DFT results

| crystal | case | method | remark | charge state with the lowest formation energy [e] |
|---|---|---|---|---|
| an extra Ni atom in hydrogenated amorphous silicon carbide (SiC:H) with 42% H | Fermi level at mid-gap | HSE06 on r2SCAN geometries | not checked against measurements; the glass is a bond-switching model | 0.00 |